First-principles data

Q: What does LAK on r2SCAN geometries give for an O atom (neighbours Ga at 1.90 Å (which has 5 O), Ga at 1.91 Å (4 O), Ga at 1.92 Å (3 O); 3.11 Å from the defect) at an O vacancy (charge +1; the missing O was bonded to 3 Ga; nearest metals Ga at 1.7 Å, Ga at 2.7 Å, Ga at 2.7 Å, Ga at 3.2 Å and Ga at 3.3 Å) in amorphous oxide of In and Ga in the atomic ratio 1:5 (remark: not checked against measurements; a learned potential made the glass; this form is never the stable one in HSE06)?
A: The isotropic ¹⁷O hyperfine coupling is -56.2 MHz, the principal ¹⁷O hyperfine value (smallest in size) is -47.6 MHz, the principal ¹⁷O hyperfine value (middle in size) is -47.7 MHz and the principal ¹⁷O hyperfine value (largest in size) is -73.4 MHz.

Q: What does DFT-r2SCAN give for the H_i–V_Si center in hafnon (HfSiO4) (charge state -3, C1 symmetry, close to Cs)?
A: The bond length H-O (at the defect) is 0.982 Å, the distance H···O (to the nearest acceptor that the defect's H faces) is 2.01 Å and the net spin moment is 0 μB.

Q: What does harmonic transition-state theory on optB88-vdW//rev-vdW-DF2 give for the surface step WOCl4* + B* → WOCl3* + BCl* on the (110) face of tungsten (remark: the same calculation in rev-vdW-DF2 missed its lab check on barriers; the barrier may be far too high, as the path may not begin at the reactant's lowest pose)?
A: The log10 of the forward rate constant in s⁻¹ (200 °C, per site at unit coverages) is 5.9, the log10 of the forward rate constant in s⁻¹ (300 °C, per site at unit coverages) is 7.1, the log10 of the forward rate constant in s⁻¹ (400 °C, per site at unit coverages) is 7.9 and the log10 of the backward rate constant in s⁻¹ (300 °C, per site at unit coverages) is 0.1.

Task: estimate the rev-vdW-DF2 result for the reaction MoOCl4* → MoOCl3* + Cl* on Si-terminated tetragonal MoSi2(112) precovered with 16.9 Si per nm² (1.24 nm² cell) (remark: the layer has a lower arrangement that the search missed; the saddle has no imaginary mode on a rigid slab; the surface itself rearranges; counts from the reactant's rearranged layer; the saddle is mainly another motion than the bond's breaking).
Answer: Mo-Cl distance in the transition state (breaking bond) 3.98 Å, net Bader charge on the adsorbate in the transition state -1.90 e and zero-point correction to the forward barrier -0.01 eV

Task: estimate the detailed balance with unit sticking on rev-vdW-DF2 result for Ni(CH2CHCH2)Cp adsorbed on Ni/Si-terminated NiSi(111) (remark: this method missed its lab check on binding energies).
Answer: log10 of the desorption rate constant in s⁻¹ (200 °C) -1.3, log10 of the desorption rate constant in s⁻¹ (300 °C) 2.1 and log10 of the desorption rate constant in s⁻¹ (400 °C) 4.5

Task: estimate the r2SCAN+rVV10 result for the reaction O-H* + hexyne → O-(hexyne·H)* (hexyne = 3-hexyne) on amorphous TiO2 with 4.1 OH per nm² (1.46 nm² cell) (remark: one patch of a glass that a learned potential made).
Answer: length of the new H-C bond in the product 1.09 Å and length of the new C-O bond in the product 1.41 Å

Task: estimate the r2SCAN+rVV10 result for SiMe4 adsorbed on TiN(111), with a full layer of O in the places of the next N, and H on one O in three (molecular adsorbate, areal density 1.08 nm⁻²) (remark: an idealized termination).
Answer: deformation energy of the surface 0.00 eV, deformation energy of the adsorbate 0.05 eV, interaction energy of the deformed adsorbate and surface -0.57 eV and nonlocal dispersion term of the adsorption energy -0.35 eV

Task: estimate the HSE06-D3(BJ)//r2SCAN+rVV10 result for the reaction O-Hf(OEt)3* → O-HfH(OEt)2* + MeCH=O (β-hydride elimination; following O-H* + Hf(OEt)4 → O-Hf(OEt)3* + EtOH; the grafted Hf is bonded to one O and one OH of the surface) on low-cristobalite SiO2(101) with 4.9 single silanol groups per square nanometre (1.63 nm² simulation cell) (remark: not checked against measurements).
Answer: reaction energy (to the separated products) 2.83 eV, reaction energy (to the adsorbed products, before desorption) 2.01 eV and desorption energy of the gaseous product 0.83 eV